Simulation summary

* Pr<sub>0.6</sub>La<sub>0.4</sub>O<sub>1.09</sub>N<sub>0.27</sub> on top of 4H-SiC: dielectric-dependent PBE0 (remark: a learned potential made the glass; 4f levels left out) theoretical E<sub>g</sub> (insulator) 3.316 eV
* amorphous La0.9Al0.1O1.5 on 3C-SiC: dielectric-dependent PBE0 (remark: a learned potential made the glass; this method failed its lab check) theoretical E<sub>g</sub> (insulator) 5.279 eV
* amorphous Nd0.9Al0.1O1.5 on GaN: dielectric-dependent PBE0 (remark: a learned potential made the glass; 4f levels left out) theoretical E<sub>g</sub> (insulator) 5.237 eV
* amorphous Tb0.7P0.3O1.1N0.47 on GaN: dielectric-dependent PBE0 (remark: a learned potential made the glass; 4f levels left out) theoretical E<sub>g</sub> (insulator) 4.780 eV
* Ge<sub>x</sub>Zr<sub>1−x</sub>O<sub>2</sub> (x = 0.9) on top of ML WSe<sub>2</sub>: dielectric-dependent PBE0 (remark: a learned potential made the glass; this method failed its lab check) theoretical E<sub>g</sub> (insulator) 6.525 eV
* amorphous Al0.6Lu0.4O1.5 on GaSb: dielectric-dependent PBE0 (remark: a learned potential made the glass; this method failed its lab check) theoretical E<sub>g</sub> (insulator) 6.476 eV
* Ta<sub>0.6</sub>Ge<sub>0.4</sub>O<sub>2.3</sub> on top of Ge<sub>7</sub>Sn: dielectric-dependent PBE0 (remark: a learned potential made the glass; this method failed its lab check) theoretical E<sub>g</sub> (insulator) 6.258 eV
* La<sub>0.8</sub>Nb<sub>0.2</sub>O<sub>1.7</sub> on top of ML WS<sub>2</sub>: dielectric-dependent PBE0 (remark: a learned potential made the glass; this method failed its lab check) theoretical E<sub>g</sub> (insulator) 5.429 eV
* Sn<sub>0.6</sub>Zn<sub>0.4</sub>O<sub>1.6</sub> on top of Si: dielectric-dependent PBE0 (remark: a learned potential made the glass; this method failed its lab check) theoretical E<sub>g</sub> (insulator) 2.995 eV
* Al<sub>0.9</sub>Zn<sub>0.1</sub>O<sub>1.45</sub> on top of ML WS<sub>2</sub>: dielectric-dependent PBE0 (remark: a learned potential made the glass; this method failed its lab check) theoretical E<sub>g</sub> (insulator) 6.819 eV
* Si<sub>0.8</sub>In<sub>0.2</sub>O<sub>1.9</sub> on top of 4H-SiC: dielectric-dependent PBE0 (remark: a learned potential made the glass) theoretical E<sub>g</sub> (insulator) 7.092 eV
* B<sub>0.8</sub>Sn<sub>0.2</sub>O<sub>1.6</sub> on top of 4H-SiC: dielectric-dependent PBE0 (remark: a learned potential made the glass) theoretical E<sub>g</sub> (insulator) 6.974 eV
* Ta<sub>0.6</sub>Ti<sub>0.4</sub>O<sub>1.67</sub>N<sub>0.42</sub> on top of GaN: dielectric-dependent PBE0 (remark: a learned potential made the glass) theoretical E<sub>g</sub> (insulator) 4.100 eV
* Ta<sub>2</sub>O<sub>5</sub> on top of Ge: dielectric-dependent PBE0 (remark: a learned potential made the glass; this method failed its lab check) theoretical E<sub>g</sub> (insulator) 5.679 eV
* Hf<sub>x</sub>Ge<sub>1−x</sub>O<sub>2</sub> (x = 0.7) on top of ML MoSe<sub>2</sub>: dielectric-dependent PBE0 (remark: a learned potential made the glass; this method failed its lab check) theoretical E<sub>g</sub> (insulator) 6.058 eV
* La<sub>0.8</sub>Y<sub>0.2</sub>O<sub>1.09</sub>N<sub>0.27</sub> on top of InAs: dielectric-dependent PBE0 (remark: a learned potential made the glass; this method failed its lab check) theoretical E<sub>g</sub> (insulator) 3.286 eV
* Zr<sub>x</sub>Ti<sub>1−x</sub>O<sub>2</sub> (x = 0.6) on top of 4H-SiC: dielectric-dependent PBE0 (remark: a learned potential made the glass) theoretical E<sub>g</sub> (insulator) 4.992 eV
* Y<sub>0.9</sub>Ga<sub>0.1</sub>O<sub>1.5</sub> on top of ML MoS<sub>2</sub>: dielectric-dependent PBE0 (remark: a learned potential made the glass; this method failed its lab check) theoretical E<sub>g</sub> (insulator) 5.679 eV
* Ta<sub>0.7</sub>Lu<sub>0.3</sub>O<sub>2.2</sub> on top of SiGe: dielectric-dependent PBE0 (remark: a learned potential made the glass; this method failed its lab check) theoretical E<sub>g</sub> (insulator) 5.597 eV
* amorphous HfO2 on InGaSb2: dielectric-dependent PBE0 (remark: a learned potential made the glass; this method failed its lab check) theoretical E<sub>g</sub> (insulator) 6.233 eV
* Si<sub>2</sub>Ta<sub>2</sub>O<sub>9</sub> on top of Si: dielectric-dependent PBE0 (remark: a learned potential made the glass; this method failed its lab check) theoretical E<sub>g</sub> (insulator) 6.757 eV
* amorphous Y0.9Ge0.1O1.55 on SiGe3: dielectric-dependent PBE0 (remark: a learned potential made the glass; this method failed its lab check) theoretical E<sub>g</sub> (insulator) 5.667 eV
* B<sub>0.8</sub>Ga<sub>0.2</sub>O<sub>1.5</sub> on top of GaN: dielectric-dependent PBE0 (remark: a learned potential made the glass) theoretical E<sub>g</sub> (insulator) 8.519 eV
* Ta<sub>0.7</sub>Dy<sub>0.3</sub>O<sub>2.2</sub> on top of GaN: dielectric-dependent PBE0 (remark: a learned potential made the glass; 4f levels left out) theoretical E<sub>g</sub> (insulator) 5.836 eV
* Y<sub>0.9</sub>Hf<sub>0.1</sub>O<sub>1.55</sub> on top of InAs: dielectric-dependent PBE0 (remark: a learned potential made the glass; this method failed its lab check) theoretical E<sub>g</sub> (insulator) 5.746 eV
* amorphous Ta0.9Sm0.1O2.4 on GaN: dielectric-dependent PBE0 (remark: a learned potential made the glass; 4f levels left out) theoretical E<sub>g</sub> (insulator) 5.672 eV
* Si<sub>0.6</sub>Al<sub>0.4</sub>N<sub>1.2</sub> on top of Ga<sub>2</sub>AsSb: dielectric-dependent PBE0 (remark: a learned potential made the glass; this method failed its lab check) theoretical E<sub>g</sub> (insulator) 4.327 eV
* Ta<sub>0.8</sub>Sc<sub>0.2</sub>O<sub>1.97</sub>N<sub>0.22</sub> on top of 4H-SiC: dielectric-dependent PBE0 (remark: a learned potential made the glass) theoretical E<sub>g</sub> (insulator) 4.834 eV
* Mg<sub>2</sub>Sc<sub>2</sub>O<sub>5</sub> on top of GaN: dielectric-dependent PBE0 (remark: a learned potential made the glass) theoretical E<sub>g</sub> (insulator) 5.770 eV
* amorphous Hf0.7Ta0.3O2.15 on Si: dielectric-dependent PBE0 (remark: a learned potential made the glass; this method failed its lab check) theoretical E<sub>g</sub> (insulator) 5.758 eV
* TiO<sub>1.71</sub>N<sub>0.19</sub> on top of InGaP<sub>2</sub>: dielectric-dependent PBE0 (remark: a learned potential made the glass; this method failed its lab check) theoretical E<sub>g</sub> (insulator) 3.910 eV
* Ti<sub>x</sub>Hf<sub>1−x</sub>O<sub>2</sub> (x = 0.8) on top of ML WSe<sub>2</sub>: dielectric-dependent PBE0 (remark: a learned potential made the glass; this method failed its lab check) theoretical E<sub>g</sub> (insulator) 4.806 eV